Formula, Symmetry, System, Method, Result
chalcopyrite CdGeP2, I-42d, "temperature: 300, bands: hse06, carriers: holes, doping: 19", "strained cells' levels (r2SCAN, without spin-orbit coupling)", hole deformation potential 1.1 eV
monoclinic LiO₆Ti₃, Cm, -, r²SCAN, rigidity modulus 71 GPa; elastic modulus 189 GPa
hexagonal Gd₆NiTe₂, P6̄2m, -, r²SCAN, calculated band gap 0.00 eV
tetragonal Nb₅Se₄, I4/m, -, r²SCAN, magnetization M 0.00 μB per atom